Calculated properties

1. ordered GaAs0.375Sb0.625 in P1, neutral arsenic vacancy (site 1 of 3), 32-atom simulation cell, with respect to the elemental phases: r2SCAN E_form 3.06 eV
2. Co4Ir in I4/mmm: PBEsol lattice parameter a 2.561 angstrom, cell parameter along the c axis 17.09 angstrom
3. BaMg2Si2 in I4/mmm, Li substituting for Mg, 1 in 10: r2SCAN near-Fermi-level density of states (DOS, window half-width ≈ 0.4 eV) 0.210 states/eV per atom
4. Mo3ZrS7Te in P3m1, neutral sulfur vacancy (site 6 of 7), 36 atoms per supercell: TASK near-Fermi-level density of states (DOS, window half-width ≈ 0.4 eV) 0.217 states/eV per atom